First-principles data

Within GGA-PBEsol, BaB₂ZrO₆ (space group R3̄) (-2% biaxial strain in the (0001) plane) (remark: doubtful) is found to have a m_h* (harmonic average over directions) of 8.990 m_e.
Within GGA-PBE, Ca₄P₂O (space group I4/mmm) is found to have a m_h* (harmonic average over directions) of 0.535 m_e.